DFT results

compound	case	functional	remark	maximum recoil energy Er,max of Cl slab atoms [eV]
GaN(0001) with an Cl to top-Ga ratio of 3:4	one impact of a neutral 25 eV Xe atom, perpendicular incidence, path 1.42 Å from Cl lying 1.8 Å above the top and 0.16 Å from Ga lying 0.1 Å below the top, slab temperature 0 K	r2SCAN molecular dynamics	one trajectory, not a mean	4.32